First-principles data

According to HSE06 ΔSCF on r²SCAN+rVV10 geometries, an N atom (bonded to H, N and C) of intact adsorbed benzotriazole on fluorinated monoclinic HfO2(-111) surface (18.3 F/nm²) (coverage 0.76 per nm²) (remark: not checked against measurements; the surface is metastable, as it has a lower form; a bond of the surface opens) has a core-level N 1s binding-energy shift (relative to N bonded to H, C and N in gaseous benzotriazole) of 1.62 eV. According to ωB97X-D3(BJ), gaseous Hf(C2H5)2Cl2 has a molecular dipole moment of 1.97 D. At the DD-PBE0 on HSE06 geometries level, Al on Ga's site next to Li on Ga's site in β-Ga2O3 (space group C2/m) (charge -1, spin 1/2, on the Ga site with 4 O at a mean 1.84 Å and the Ga site with 6 O at a mean 2.00 Å, about C1 symmetry, nucleus: Ga with 6 O at 1.84 to 2.15 Å, 4.28 Å from the atom with the most spin) (remark: the isotropic part lacks core polarization) shows a ⁶⁹Ga isotropic hyperfine coupling of -2.92 MHz and a dipolar hyperfine coupling T(⁶⁹Ga) (A∥ = A_iso + 2T) of 0.21 MHz. According to ωB97X-D3(BJ), the silylation channel of the gas-phase Mo(CH2CHCH2)4 + SiH4 reaction leading to Mo(CH2CHCH2)3(SiH3) + CH3CHCH2 has an internuclear separation of the reacting Mo–C bond in the first reactant of 2.29 Å, a BO_Mayer(Mo–C) of the reacting bond in reactant 1 of 1.93, a Mo Hirshfeld charge (first reactant) of 0.48 e, a reacting H-Si bond distance in reactant 2 of 1.48 Å and a Mayer bond order of the reacting H-Si bond in the second reactant of 0.96. According to rev-vdW-DF2, an ordered monolayer of the phosphonic acid C12H11O3P (R-PO(OH)2 → RPO3H* + H*, R = biphenyl-4-yl, H* on a surface anion) on pristine m-ZrO2(-111) (4.51 molecules per nm², 2 per cell) (remark: not checked against measurements; a proton has passed between the heads, so the equation gives their average form) has a ΔE_rxn per molecule (vs uncoated surface + gas, negative if favourable) of -3.05 eV and a monolayer formation energy per unit area from the uncoated surface and the gas (negative if favourable) of -13.7 eV/nm². At the HSE06 hybrid DFT level, a Ca–Ca defect pair (Ca(Al)–Ca(Al)) in AlN (charge +1, spin 3/2, about C1 symmetry, nucleus: Ca with 5 N at 2.17 to 2.89 Å, part of the defect, 2.22 Å from the atom with the most spin) (remark: the ground state is unsure; the isotropic part lacks core polarization) shows a smallest-magnitude principal value of the ⁴³Ca hyperfine tensor of -7.40 MHz, a ⁴³Ca hyperfine tensor eigenvalue of intermediate absolute value of -10.8 MHz and a largest principal ⁴³Ca hyperfine interaction constant by absolute value of -16.3 MHz. According to a collision-limit estimate on CCSD(T)//PBE0-D3(BJ) with Lindemann falloff, the gas-phase reaction Al(CH3)Br2 → Al(CH3)Br + Br (remark: not checked against measurements) has a log10 of an upper bound on the rate constant in s⁻¹ at 300 °C, in 100 Pa of N2 of -22.1. At the r²SCAN+rVV10 level, a C atom (bonded to H, 2 C and Ru; one of 3 alike) of intact adsorbed RuCp2 on pristine C54 TiSi2(001) (coverage 0.64 per nm²) (remark: the thin slab distorts; the surface is metastable, as it has a lower form; partly dissociated, with a bond stretched by over 18%; a bond of the surface opens) shows a length of the C–H bond of 1.08 Å, a C-C bond length (min) of 1.43 Å, a maximum C–C bond length of 1.44 Å, a length of the C–Ru bond of 2.39 Å and a vertical distance above the highest heavy atom of the adsorbate-free surface of 2.9 Å. According to PBEsol on HSE06 geometries, a F–La defect pair (F(O)–La(Hf)) in hafnon (HfSiO4) (charge -1, spin 1/2, about Cs symmetry, nucleus: O with 1 Si at 1.64 Å and 2 Hf at 2.08 to 2.18 Å, 1.64 Å from the atom with the most spin) (remark: this charge is never the stable one) has an isotropic part of the ¹⁷O hyperfine tensor of -92.5 MHz, an A_dip(¹⁷O) (A∥ = A_iso + 2A_dip) of -9.29 MHz, a CQ(¹⁷O) of -2.46 MHz and a net spin within the atom's Voronoi cell of 0.070 electrons. According to r2SCAN meta-GGA, an H atom (neighbours Ga at 1.57 Å (which has 3 O); nearest O at 2.63 and 2.69 Å) at an O vacancy holding two H (charge +2; as one H on metal and a hydroxyl; the missing O was bonded to 2 Ga and 1 Zn; nearest metals Ga at 1.9 Å, Ga at 2.2 Å, Zn at 2.6 Å, Ga at 3.0 Å and Ga at 3.6 Å) in amorphous In-Ga-Zn oxide (In:Ga:Zn = 1:4:1) (remark: such values missed their lab check, which had only other elements; a learned potential made the glass) has a C_Q(²H) of 0.074 MHz and an electric-field-gradient (EFG) asymmetry η of 0.16. According to TASK, O vacancy with added N near the amorphous Al2O3/amorphous InGaZnO4 interface (0.6 Å into the amorphous Al2O3 from interface 1) (remark: one site in one model; the passivant doesn't stay bonded at the defect; includes a wider rearrangement of the stack; its depth differs with its charge; the same calculation in HSE06 missed its lab check) has a defect level (+4/-1) above EV of a-InGaZnO4 of 1.00 eV. According to r2SCAN meta-GGA, a Ga atom (bonded to 4 O; 2.43 Å from the defect) at an O vacancy holding two H (charge +2; as one H on metal and a hydroxyl; the missing O was bonded to 3 Ga; nearest metals Ga at 2.0 Å, Ga at 2.1 Å, Ga at 2.3 Å, Ga at 2.8 Å and Ga at 3.1 Å) in amorphous ternary oxide containing indium and gallium in a mole ratio of 1 to 2 (remark: such values missed their lab check; a learned potential made the glass) has a ⁷¹Ga quadrupole coupling C_Q (eQV_zz/h) of -22.4 MHz and an electric-field-gradient (EFG) asymmetry η of 0.57. According to G0W0@ωB97X-D3(BJ)//ωB97X-D3(BJ), gaseous GeH(vinyl) (name: hydrido(vinyl)germanium) (remark: not checked against measurements) has an ionization energy of occupied level 8, counted from the highest, degenerate levels grouped of 24.4 eV. At the r2SCAN meta-GGA level, ZnTe (space group F-43m) (in shear on (111) along [1-10], other stresses relaxed) (remark: on a k-mesh that may miss the band edges) shows a computed band-gap energy under 17.5% shear deformation of 1.28 eV, a computed band-gap energy under 21% shear deformation of 1.09 eV, a computed band-gap energy under 24.5% shear deformation of 0.88 eV, a computed band-gap energy under 28% shear deformation of 0.69 eV, a computed band-gap energy under 31.5% shear deformation of 0.50 eV and a computed band-gap energy under 35% shear deformation of 0.32 eV. At the r²SCAN+rVV10//rev-vdW-DF2 level, the reaction Ta((CH3)3CN)(HN(CH3)2)(N(CH3)2)2(NH2)* → Ta((CH3)3CN)(N(CH3)2)2(NH2)* + HN(CH3)2* on N-terminated ε-TaN(10-11) (remark: this method puts whole depositions too far uphill) shows an energy of reaction with all species adsorbed separately of -2.27 eV. According to PBEsol + Landauer transport, Sn-doped Σ5 (310)[001] symmetric tilt grain boundary in fcc Ir (substituting for Ir, 1.07 solute atoms per nm²) (remark: the same calculation in r2SCAN missed its lab check on pure metals' clean boundaries; may not be converged) has an impurity-induced excess boundary resistance (resistance × area) of 0.005 fΩ m², an area-normalized resistance of 0.789 fΩ m², an average electron reflection coefficient of 61.9 % and a conductance per area from the Landauer formula of 0.7844 ×10¹⁵ S/m². According to r²SCAN+rVV10 on rev-vdW-DF2 geometries, an ordered monolayer of the carboxylic acid C9H18O2 (R-COOH → RCOO* + ½ H2, R = octyl) on clean (110) facet of NiAl (3.46 molecules per nm², 2 per cell) (remark: not checked against measurements) has a ΔE_rxn per molecule (vs uncoated surface + gas, negative if favourable) of -2.08 eV and a work function of the surface without the monolayer of 4.86 eV. At the r2SCAN meta-GGA level, a free-standing [2-1-10] nanowire (d = 0.87 nm) of Ti (space group P6_3/mmc) (10 atoms per repeat, 300 K, current along the wire) (remark: not checked against measurements; magnetic here, unlike the bulk, perhaps spuriously; functionals differ widely on its moments; a lower magnetic state may have been missed) shows a conductance in the ballistic limit of 6.12 G₀, a ballistic conductance normalised to cross-sectional area of 0.804 ×10¹⁵ S/m², a ballistic conductance per unit area normalised by its bulk value of 1.31, a relative conductivity σ/σ_bulk (constant-τ approximation, same τ for both) of 1.25 and a fraction of the ballistic conductance carried by the more conductive spin channel of 50 %. At the r2SCAN meta-GGA level, phosphorus trapped by the titanium vacancy in AlTiN2 (space group I4_1/amd) (P next to 3 N, one Al atom moved from its own site to a site of Ti, including the vacancy's formation, P taken from P2 gas, removed Ti referred to the pure element) (remark: not checked against measurements) shows a heat of solution without zero-point correction of 5.41 eV and a zero-point-corrected energy of solution ΔE_sol of 5.46 eV. According to r²SCAN+rVV10, the band of the Mo-O stretch of O bonded to Al and Mo (one mode per cell) at the reacting site after the step O-MoF5* + H2O → O-MoF4(OH)* + HF (earlier: MoF6 binds at O-H and loses F as HF) on hydroxylated α-Al2O3(0001) with a bridging OH density of 15.3 nm⁻² (1.4 nm² cell) (remark: the product may have lower forms) has a mean bond distance of the stretching bonds of 1.752 Å, an interatomic force constant along the bond axis, from the Cartesian Hessian of 33.7 eV/Å² and a relative contribution of the named vibration to the band of 77 %. At the HSE06 hybrid DFT level, an As–vacancy defect pair (As(Si)–V(Si)) in 4H-SiC (on the hexagonal site of Si and the quasi-cubic site of Si, net spin 2 μB at charge +1 and 3 μB at charge 0, in a metastable form at charge +1) (remark: the same atoms are lower as another defect; may be a broken-symmetry spin state; the spin is unsure) shows a (1+/0) level relative to the valence band maximum of 0.75 eV and a (1+/0) level's depth below the conduction band minimum of 2.39 eV. At the PBEsol on r²SCAN geometries level, one impact of a neutral 50 eV Ar atom on α-cristobalite SiO2(101) with 4.9 OCH3 per nm² (incident along the normal, on a line that passes 2.00 Å from H 1.9 Å above the top and 1.51 Å from H 0.6 Å above the top, slab at 0 K, at the moment of the greatest force on the projectile) (remark: not checked against measurements; one trajectory, not a mean) shows a potential energy U, with U = 0 for the slab at rest and the projectile infinitely far away of 26.11 eV. According to r²SCAN with HSE06 band edges, a Ge atom occupying a Se lattice site in Zn7MgSe8 (space group F-43m) (an ordered alloy, on the 16e site with 4 Zn neighbours at a mean 2.47 Å) (remark: an unsure finite-size correction; may be too deep; the host's gap may be too narrow) has a (4+/2+) level relative to the valence band maximum of 0.31 eV and a (4+/2+) level's depth below the conduction band minimum of 2.19 eV. At the HSE06 on r²SCAN geometries level, P-4m2 InAlP2 doped with 6.8×10^20 cm^-3 Te on P sites (3.12% substitution) (ordered alloy, periodic array of neutral dopants, at the undoped r2SCAN lattice, no spin-orbit coupling) (remark: this method missed its lab check) shows a computed change in Eg with doping (host-like valence edge to host-like conduction edge) of -0.060 eV. At the r2SCAN meta-GGA level, an O atom (bonded to 4 In at 2.11 to 2.44 Å) in amorphous In2O3 (a-In2O3) (defect-free, quenched sample 5) (remark: such values missed their lab check; a learned potential made the glass) shows a ¹⁷O QCC (C_Q) of -2.99 MHz and an electric-field-gradient (EFG) asymmetry η of 0.76. At the binary-encounter-Bethe (BEB) theory on G0W0 levels//ωB97X-D3(BJ) level, gaseous hfac (name: the neutral radical of the hexafluoroacetylacetonato ligand) (remark: not checked against measurements) shows a total ionization cross section at an incident electron energy of 12 eV of 0.0351 Å², a total ionization cross section at an incident electron energy of 15 eV of 0.462 Å², a total ionization cross section at an incident electron energy of 20 eV of 2.46 Å², a total ionization cross section at an incident electron energy of 30 eV of 7.64 Å², a total ionization cross section at an incident electron energy of 50 eV of 13.7 Å² and a total ionization cross section at an incident electron energy of 70 eV of 16.2 Å². According to r2SCAN meta-GGA, an In atom (bonded to 6 O; 3.74 Å from the defect) at an O vacancy holding one H (charge +1; as H on metal; the missing O was bonded to 2 Ga and 1 Zn; nearest metals Ga at 1.7 Å, Zn at 2.1 Å, Ga at 2.8 Å, Zn at 2.9 Å and In at 3.4 Å) in amorphous In-Ga-Zn oxide (In:Ga:Zn = 2:1:2) (remark: such values missed their lab check, which had only other elements; a learned potential made the glass; includes a lasting rearrangement of the glass) has a C_Q(¹¹⁵In) of -134 MHz and an electric-field-gradient (EFG) asymmetry η of 0.01. At the RPBE//r²SCAN+rVV10 level, the ligand transfer F* + AlCl(CH3)2 → Cl* + AlF(CH3)2, which hands Cl to a top La atom (originally bonded to 9 F; already with 1 Cl in place of as many F) on LaF3(0001) (1.33 nm² cell) (remark: not checked against measurements; other bonds change too; the ligand ends on another atom) shows a reaction energy from the separated reactants to the separated products of -0.13 eV. According to r²SCAN on r²SCAN+rVV10 geometries, a free-standing (001) film of 8 cation layers cut from polar orthorhombic (Pca21) Hf0.5Zr0.5O2 (polar axis c, Hf and Zr in alternate planes, 1×2 cell, with 1 × (O²⁻ added on the positive face and O²⁻ taken off on the negative face) per 53 Å² cell) (remark: not checked against measurements; rough, as the bare film leaves this phase) has a per-pair energy of adding charges to the surfaces of the bare film (negative means energetically favourable) of 3.153 eV. At the ωB97X-D3(BJ) level, gaseous RuO3(OH)F (remark: a species has a lower, rearranged form) shows a molecular dipole moment of 0.81 D. According to binary-encounter-Bethe (BEB) theory on G0W0 levels//ωB97X-D3(BJ), gaseous Si2HCl5 (name: pentachlorodisilane) (remark: not checked against measurements) has an electron-impact ionization rate constant (Maxwellian EEDF, Te = 2 eV) of 3.4e-16 m³/s, an electron-impact ionization rate constant (Maxwellian EEDF, Te = 3 eV) of 3.6e-15 m³/s, an electron-impact ionization rate constant (Maxwellian EEDF, Te = 5 eV) of 2.8e-14 m³/s and an electron-impact ionization rate constant (Maxwellian EEDF, Te = 10 eV) of 1.6e-13 m³/s. At the LAK on r²SCAN geometries level, an In atom (bonded to 6 O; 2.63 Å from the defect) at interstitial H (charge -1; as a hydroxyl; nearest metals In at 2.6 Å, In at 2.6 Å, In at 2.7 Å, In at 2.8 Å and In at 3.1 Å) in a-In–Ga–Zn–O with cation ratio In:Ga:Zn = 10:1:1 (remark: such values missed their lab check, which had only other elements; a learned potential made the glass; it may ionize in a larger cell; metals trap two of the electrons, and in HSE06 such forms are almost never as stable as charge +1; the sign means little, as η is near 1) shows a C_Q(¹¹⁵In) of 118 MHz.